DFT results

Zn<sub>2</sub>NF (zinc nitride fluoride) (Pna2<sub>1</sub>, no. 33), n-type conduction; r2SCAN + spin-orbit coupling; Seebeck coefficient (1e+18 cm⁻³ doping, 900 K) -512 uV/K; Seebeck coefficient (1e+19 cm⁻³ doping, 900 K) -316 uV/K; Seebeck coefficient (1e+20 cm⁻³ doping, 900 K) -139 uV/K
MnFe<sub>4</sub>SiB<sub>2</sub> (I4/mcm, no. 140); r2SCAN meta-GGA (remark: without LO-TO splitting); highest optical phonon frequency at Γ 593 cm-1
KHo<sub>2</sub>CuSe<sub>4</sub> (Cmcm, no. 63); HSE06 hybrid DFT; optical permittivity ε<sub>opt</sub> 6.18; refractive index n 2.49; birefringence 0.160; sub-gap reflectivity R 0.182; α<sub>el</sub> 30.0 Å³ per formula unit
Ba<sub>2</sub>Cu<sub>2</sub>HfS<sub>5</sub> (C2/m, no. 12); r2SCAN meta-GGA; Cu–S nearest-neighbor distance 2.31 Å; Hf–S nearest-neighbor distance 2.55 Å; Ba–S nearest-neighbor distance 3.05 Å